Calculated properties

1. cubic In2O3, gallium–nitrogen complex (Ga_{In}–N_{O}), charge +1, on the In site with 6 O at 2.13 to 2.23 Å, atom: N with 1 O at 1.56 Å, 1 Ga at 1.92 Å and 2 In at 2.36 to 2.38 Å, part of the defect: DFT-r2SCAN N Bader charge q (ground state) -0.91 e
2. wurtzite GaN (P63mc), Ca on Ga's site next to interstitial Ga, charge +2, atom: N with 3 Ga at 1.87 to 1.96 Å and 1 Ca at 2.09 Å, 2.1 Å from the defect: DFT-r2SCAN N Bader charge q (ground state) -1.64 e, defect-induced change in the Bader charge on nitrogen -0.03 e
3. amorphous InGaZnO4 with a surface OH density of 6.9 nm⁻², N atom (in C8H19N2Ta; bonded to C and Ta) of the adsorbed product of the step O-H* + O-Ta(NtBu)(NEt2)2* → (O)2Ta(NtBu)(NEt2)* + HNEt2 (earlier: Ta(NtBu)(NEt2)3 binds at O-H and loses NEt2 as HNEt2), coverage 0.86 per nm²: r²SCAN on r²SCAN+rVV10 geometries (remark: one small patch, and a learned potential made the glass; the surface is metastable, as it has a lower form; the product may have lower forms) ground-state q_Bader(N) -1.27 e, atoms-in-molecules (AIM) charge on N with the core vacancy present and its charge counted -1.13 e, Bader electrons gained by the adsorbate upon core-hole creation (overestimates the charge transfer) 0.25
4. clean GaAs(110), N atom (bonded to 2 C and Ta, and to Ga of the surface) of intact adsorbed Ta(NMe2)5, coverage 0.74 per nm²: r²SCAN on r²SCAN+rVV10 geometries ground-state q_Bader(N) -1.27 e, atoms-in-molecules (AIM) charge on N with the core vacancy present and its charge counted -1.20 e, Bader electrons gained by the adsorbate upon core-hole creation (overestimates the charge transfer) 0.29
5. hexagonal Ti2AlN (P63/mmc, hexagonal), MAX-phase structure: DFT-r2SCAN q_Bader(N), 6-fold Ti-coordinated site -1.87 e, q_Bader(Ti), 3-fold N-coordinated site 1.33 e, Bader charge of Al on the site beside 6 Ti and 6 Al -0.80 e
6. hexagonal BN, boron–silicon complex (B_{N}–Si_{B}), at the measured lattice, charge -1, atom: N with 2 B at 1.42 to 1.44 Å and 1 Si at 1.69 Å, 1.7 Å from the defect: DFT-r2SCAN N Bader charge q (ground state) -2.27 e, defect-induced change in the Bader charge on nitrogen -0.05 e
7. m-ZrO2(010) with TiN(001) top and bottom electrodes, N atom (bonded to 5 Ti at 2.03 to 2.20 Å; 2.9 Å from the defect's centre; in the electrode's outer plane) at O on N's site (in the electrode's outer plane) in a stack: DFT-r2SCAN (remark: one small model of the interface; the stack has a lower, rebuilt form; the stack's own moments are left out) q_Bader(N) in the ground state -1.70 e
8. AlN(10-10), with one NH2 on each top Al and one H on each top N, surface N atom (bonded to 2 H and Al, and to Mo of the adsorbate; 0.1 Å above the adsorbate-free surface's top heavy atom) beside intact adsorbed MoO2Cl2, coverage 1.08 per nm²: r²SCAN on r²SCAN+rVV10 geometries ground-state q_Bader(N) -1.56 e, atoms-in-molecules (AIM) charge on N with the core vacancy present and its charge counted -1.42 e
9. adsorbate-free Pt(111), N atom (in C6H18HfN3; bonded to 2 C and Hf, and to Pt of the surface) of the adsorbed product of the step Hf(NMe2)4 → Hf(NMe2)3* + NMe2*, coverage 0.94 per nm²: r²SCAN on r²SCAN+rVV10 geometries (remark: the program warned about the relaxation's electronic state; the product may have lower forms) ground-state q_Bader(N) -1.14 e, atoms-in-molecules (AIM) charge on N with the core vacancy present and its charge counted -1.16 e, Bader electrons gained by the adsorbate upon core-hole creation (overestimates the charge transfer) 0.68
10. bare Cu2O(111), N atom (in C8H21N2Si; bonded to H, C and Si, and to Cu of the surface) of reacted SiH2(NHtBu)2 (split into C8H21N2Si (on Cu and O) and OH (with O from the slab, with no bond to the surface)), coverage 0.81 per nm²: r²SCAN on r²SCAN+rVV10 geometries (remark: another termination may be more stable; the surface is metastable, as it has a lower form; includes a rearrangement of the slab; other products may be lower) ground-state q_Bader(N) -1.46 e, atoms-in-molecules (AIM) charge on N with the core vacancy present and its charge counted -1.34 e, Bader electrons gained by the adsorbate upon core-hole creation (overestimates the charge transfer) 0.28
11. aminated (001) surface of monoclinic HfO2 with 3.8 bridging NH2 and 3.8 bridging OH groups per nm², surface N atom (bonded to 2 H and Hf, and to F of the adsorbate; 1.1 Å above the adsorbate-free surface's top heavy atom) beside reacted F2 (split into F (on N) and F (on Hf)), coverage 0.95 per nm²: r²SCAN on r²SCAN+rVV10 geometries (remark: the surface is metastable, as it has a lower form; other products may be lower) ground-state q_Bader(N) -0.55 e
12. bare diamond(100), with symmetric dimers (2×1), N atom (in C8H23HfN4; bonded to 2 C and Hf; N-C 1.45 Å, N-Hf 2.03 Å) of reacted Hf(NMe2)4 (split into C8H23HfN4 (on C) and H (on C)), coverage 0.99 per nm²: r²SCAN on r²SCAN+rVV10 geometries (remark: other products may be lower) ground-state q_Bader(N) -1.28 e, atoms-in-molecules (AIM) charge on N with the core vacancy present and its charge counted -1.21 e, Bader electrons gained by the adsorbate upon core-hole creation (overestimates the charge transfer) 0.23
13. hydroxylated hexagonal La2O3(0001) (10.0 OH/nm²), N atom (in C8H20N2OTa; bonded to 2 C and Ta) of the adsorbed product of the step O-Ta(NtBu)(NEt2)2* + H2O → O-Ta(NtBu)(NEt2)(OH)* + HNEt2 (earlier: Ta(NtBu)(NEt2)3 binds at O-H and loses NEt2 as HNEt2), coverage 0.83 per nm²: r²SCAN on r²SCAN+rVV10 geometries (remark: one of several forms of this termination; the surface is metastable, as it has a lower form; the product may have lower forms) ground-state q_Bader(N) -1.27 e
14. sinoite (Si2N2O), vacancy–hydrogen complex (V_{O}–H_{i}), charge +1, atom: N with 3 Si at 1.69 to 1.75 Å, 2.6 Å from the defect: DFT-r2SCAN (remark: the H fills the vacancy) N Bader charge q (ground state) -2.29 e, defect-induced change in the Bader charge on nitrogen 0.02 e
15. adsorbate-free Cu(111), N atom (bonded to 2 C and P; one of 3 alike) of intact adsorbed P(NMe2)3, coverage 1.14 per nm²: r²SCAN on r²SCAN+rVV10 geometries (remark: the hole is probably overscreened in this small cell) atoms-in-molecules (AIM) charge on N with the core vacancy present and its charge counted -1.31 e, Bader electrons gained by the adsorbate upon core-hole creation (overestimates the charge transfer) 0.55
16. dimerized (100) surface of Si0.5Ge0.5 with (2×1) periodicity and one chlorine atom adsorbed on each dimer atom, N atom (in N2, which has no bond to the surface; bonded to N; one of 2 alike) of reacted N2O (split into N2 (with no bond to the surface) and O (on Si)), coverage 0.82 per nm²: r²SCAN on r²SCAN+rVV10 geometries (remark: one random arrangement of the alloy; other products may be lower; less sure, as electrons probably drifted into a level that the hole pulls down; a charge-transfer final state, so the main line may lie higher) atoms-in-molecules (AIM) charge on N with the core vacancy present and its charge counted -0.56 e, Bader electrons gained by the adsorbate upon core-hole creation (overestimates the charge transfer) 0.53